Simulation summary

We ran r²SCAN on Ca9In4N [I4/m, no. 87] and found that its ρλ along the worst axis is 30.1 ×10⁻¹⁶ Ω m².

We ran r²SCAN on SnV2O6 [C2/m, no. 12] and found that its ρλ along the worst axis is 352 ×10⁻¹⁶ Ω m² and its current spin polarization is 100 %.

When ordered Zr0.5Ti0.5As0.5P0.5 [P63mc, no. 186] is calculated with r²SCAN, the ρλ along the worst axis is 43.2 ×10⁻¹⁶ Ω m².

When La5Ge3P [P63/mcm, no. 193] is calculated with r²SCAN, the ρλ along the worst axis is 832 ×10⁻¹⁶ Ω m².

When LaScMg4 [Cm, no. 8] is calculated with r²SCAN, the ρλ along the worst axis is 48.9 ×10⁻¹⁶ Ω m² and the current spin polarization is -11 %.

When FeNi2Pt [P4/mmm, no. 123] is calculated with r²SCAN, the ρλ along the worst axis is 10.6 ×10⁻¹⁶ Ω m² and the current spin polarization is 59 %.

When NpTiS3 [Pnma] is calculated with r²SCAN, the ρλ along the worst axis is 320 ×10⁻¹⁶ Ω m².

When ScCuZn [Amm2] is calculated with r²SCAN, the ρλ along the worst axis is 28.1 ×10⁻¹⁶ Ω m².

We ran r²SCAN on MgAg5Sn [C2/c] and found that its ρλ along the worst axis is 17.2 ×10⁻¹⁶ Ω m².

We ran r²SCAN on Sr2Pt3AuSb4 [P-4m2, no. 115] and found that its ρλ along the worst axis is 31.8 ×10⁻¹⁶ Ω m².

When Mg3Zr5 [Cmmm, no. 65] is calculated with r²SCAN, the ρλ along the worst axis is 24.5 ×10⁻¹⁶ Ω m².

We ran r²SCAN on ordered RhGa0.5Al0.5 [P4/mmm, no. 123] and found that its ρλ along the worst axis is 18.4 ×10⁻¹⁶ Ω m².